{"formula": "ZrCl4 on α-cristobalite SiO2(101) with 4.9 F/nm²", "case": "intact molecule, surface coverage 0.61 nm^-2", "xc": "ωB97M-V//r2SCAN+rVV10", "remark": "not checked against measurements", "adsorption energy, defined as E(adsorbate/surface) − E(surface) − E(free adsorbate) [eV]": -0.49}